Calculated properties

| Formula | Space group | Case | Functional | Result |
|---|---|---|---|---|
| Sn₄Zn₃AgBa₂ | P-4m2, #115 | 119Sn Mössbauer effect | DFT-r2SCAN | mean IS (vs. CaSnO₃ or SnO₂) 2.10 mm/s |
| In₄PdTi₅ | P4/mmm, #123 | - | DFT-r2SCAN | Ti–Pd nearest-neighbor distance 2.77 Å; dNN(In–In) 2.95 Å; dNN(Ti–Ti) 2.95 Å |
| Cs2LiCeF6 | Fm-3m | - | r2SCAN+U shifted to the HSE06 gap | long-wavelength refractive index 1.51; electronic contribution to the dielectric constant 2.28; real refractive index (589 nm) 1.52; Abbe's number 97; direct optical absorption onset E_onset at 1 μm⁻¹ 6.62 eV; computed absorption edge offset above Eg 1.54 eV |
| Al₂Mg₅ | Ibam, #72 | - | DFT-r2SCAN | optical absorption per unit volume of a small spherical particle in water between 400 and 700 nm 6.4 μm²/μm³; optical absorption per unit volume of a small spherical particle in water between 700 and 1350 nm 2.0 μm²/μm³ |
| HgNa₂I₄ | Fd-3m, #227 | - | r2SCAN+rVV10 | distance to the convex hull 31 meV atom⁻¹; atomization energy per atom 2.21 eV atom⁻¹; crystal density 4.81 g/cc; E_form (SOC) -0.943 eV atom⁻¹ |
| Mn₃GeO₄ | Pmn2₁, #31 | - | r2SCAN+U | 2p-projected electron count per O site in the occupied bands 5.2; barycentre of the filled part of the O 2p band referenced to the valence band edge Ev -4.20 eV |
| ordered TiSe₀.₅S₁.₅ | R-3m, #166 | - | r2SCAN+rVV10 | plasma frequency ωp 0.70 eV; Fermi-surface rms average of vF 2.47 ×10⁵ m/s; ρ0λ product 270 ×10⁻¹⁶ Ω m²; ħω_p,min 0.27 eV; ωp,max 0.84 eV; best-axis ρλ 197 ×10⁻¹⁶ Ω m² |
| Ir₅RuW₂ | Amm2, #38 | - | DFT-r2SCAN | average Bader charge of W 1.29 e; average Bader charge of Ru -0.03 e; average Bader charge of Ir -0.51 e |
| Ga₂Ni₆Ho₃ | Im-3m, #229 | - | DFT-r2SCAN | electron population outside the atomic regions per formula unit 0.02 |
| RhBa₄O₆ | I4/mmm, #139 | - | DFT-r2SCAN | wavelength of the reflectance dip 600 nm; reflectivity at the dip 12 % |
| Ag₁₀YSr | Pmmm, #47 | - | DFT-r2SCAN | avg. Bader vol. (Sr) 20.2 Å3; avg. Bader vol. (Y) 18.5 Å3; avg. Bader vol. (Ag) 21.3 Å3 |
| AlCrSbO6 | P42nm | - | DFT-HSE06 | computed smallest direct gap 2.24 eV; computed band gap with SOC 2.07 eV |
| Al₆Mn₆Hf | Imm2, #44 | - | DFT-r2SCAN | elastic modulus c11 275 GPa; elastic modulus c12 25.6 GPa; elastic modulus c13 29.5 GPa; elastic modulus c22 224 GPa; elastic modulus c23 51.4 GPa; elastic modulus c33 202 GPa |
| GaCdTlF₆ | Imma, #74 | - | DFT-r2SCAN | average Bader charge of Tl 0.92 e; average Bader charge of Cd 1.52 e; average Bader charge of Ga 2.20 e; average Bader charge of F -0.77 e |
| SrZrP2 | R-3m | - | DFT-r2SCAN | interband imaginary permittivity ε″ at 3 eV 4.9; interband imaginary permittivity ε″ at 5 eV 9.7 |
| Sr2Cu2ZnAl | Ibam | - | DFT-r2SCAN | DOS at the Fermi level 0.69 per eV per atom |